DFT results

Calculations on a vacancy of O in theta-Al2O3 [C2/m] (charge +1, spin 1/2, on the O site with 3 Al at a mean 1.83 Å, about Cs symmetry) with PBEsol on HSE06 geometries (remark: this charge is never the stable one) yield a spin population summed over all Al atoms of 0.67 electrons and a spin population summed over all O atoms of 0.33 electrons.